DFT results

## ZnSb$_{2}$O$_{4}$ in P4$_{2}$/mbc, Li$_\text{i}^{×}$, 28-atom simulation cell
DFT-LDA results
remark: doubtful
net spin moment of the cell: 0.000 μB
largest spin moment on one atom: 0.000 μB

## ordered In$_{1.5}$Al$_{0.5}$O$_{3}$ in R3, Ge$_\text{In}$ (site 3 of 3), x_Ge = 8.33%
GGA-PBE results
calculated widest gap near the Fermi level: 1.491 eV
calculated gap between filled and empty levels: 0.000 eV